Simulation summary

At the HSE06 level, the B-Be pair ($\mathrm{B_{Si}}$–$\mathrm{Be_{Si}}$) in 4H-carborundum shows a (0/−1) defect level above the top of the valence band of 0.22 eV, a (0/−1) defect level below the bottom of the conduction band of 2.92 eV, a (−1/−2) defect level above the top of the valence band of 1.20 eV, a (−1/−2) defect level below the bottom of the conduction band of 1.94 eV, a (−2/−3) defect level above the top of the valence band of 2.02 eV and a (−2/−3) defect level below the bottom of the conduction band of 1.12 eV.
According to DD-RSH-CAM, a B substitutional on C in Al$_{4}$C$_{2}$SeS [I-4, no. 82] (multiplicity 2, Wyckoff letter c, fractional position 0, 0.5, 0.25) has a (+2/+1) defect level above the top of the valence band of 0.21 eV, a (+2/+1) defect level below the bottom of the conduction band of 2.41 eV, a (+1/0) defect level above the top of the valence band of 0.78 eV, a (+1/0) defect level below the bottom of the conduction band of 1.84 eV, a (0/−1) defect level above the top of the valence band of 1.45 eV and a (0/−1) defect level below the bottom of the conduction band of 1.17 eV.
According to HSE06, a vacant Ga site in Al$_{7}$GaN$_{8}$ [Cm, no. 8] has a (−2/−3) defect level above the top of the valence band of 2.94 eV and a (−2/−3) defect level below the bottom of the conduction band of 2.29 eV.
According to HSE06, the Ge-vacancy pair ($\mathrm{Ge_{Si}}$–$\mathrm{Va_{N}}$) in β-trisilicon tetranitride [P6$_{3}$/m, no. 176] has a (+3/+1) defect level above the top of the valence band of 0.16 eV, a (+3/+1) defect level below the bottom of the conduction band of 5.62 eV, a (+1/0) defect level above the top of the valence band of 2.71 eV, a (+1/0) defect level below the bottom of the conduction band of 3.07 eV, a (0/−1) defect level above the top of the valence band of 2.97 eV and a (0/−1) defect level below the bottom of the conduction band of 2.81 eV.
At the r2SCAN with HSE06 band edges level, a Zr substitutional on Si in zircon-type hafnium(IV) silicate shows a (0/−2) defect level above the top of the valence band of 6.49 eV, a (0/−2) defect level below the bottom of the conduction band of 0.76 eV, a (−2/−3) defect level above the top of the valence band of 6.93 eV, a (−2/−3) defect level below the bottom of the conduction band of 0.31 eV, a (−3/−4) defect level above the top of the valence band of 7.21 eV and a (−3/−4) defect level below the bottom of the conduction band of 0.04 eV.
At the HSE06 level, a Si interstitial in parawollastonite (monocalcium silicate) [P2$_{1}$/c, no. 14] shows a (−1/−2) defect level above the top of the valence band of 5.75 eV and a (−1/−2) defect level below the bottom of the conduction band of 0.96 eV.
According to r2SCAN with HSE06 band edges, an O interstitial in α-cristobalite germanium(IV) oxide [P4$_{1}$2$_{1}$2, no. 92] has a (−1/−2) defect level above the top of the valence band of 3.66 eV and a (−1/−2) defect level below the bottom of the conduction band of 1.79 eV.
At the HSE06 level, a N substitutional on S in I-copper tungsten sulfide [I-42m, no. 121] shows a (0/−1) defect level above the top of the valence band of 0.77 eV and a (0/−1) defect level below the bottom of the conduction band of 1.56 eV.
At the HSE06 level, a Sb-on-Te antisite in Ga$_{4}$GeSb$_{2}$Te [I-42m, no. 121] shows a (0/−1) defect level above the top of the valence band of 0.01 eV and a (0/−1) defect level below the bottom of the conduction band of 0.90 eV.
At the r2SCAN+rVV10 with HSE06 band edges level, a Ga substitutional on Ge in Ge$_{2}$SeS [Pmc2$_{1}$, no. 26] (at (0.5, 0.36, 0.25) on the 2b Wyckoff position) shows a (+1/0) defect level above the top of the valence band of 0.40 eV, a (+1/0) defect level below the bottom of the conduction band of 1.15 eV, a (0/−1) defect level above the top of the valence band of 0.53 eV and a (0/−1) defect level below the bottom of the conduction band of 1.02 eV.
At the r2SCAN+rVV10 with HSE06 band edges level, a Li substitutional on Sr in SrSbS$_{2}$F [P-1, no. 2] (2i Wyckoff site with reduced coordinates (0.23, 0.48, 0.11)) (remark: further charges may be stable) shows a (0/−1) defect level above the top of the valence band of 0.70 eV and a (0/−1) defect level below the bottom of the conduction band of 1.36 eV.
According to HSE06, a F substitutional on Se in ZnMgSeS [R3m, no. 160] has a (+1/−1) defect level above the top of the valence band of 2.42 eV and a (+1/−1) defect level below the bottom of the conduction band of 0.60 eV.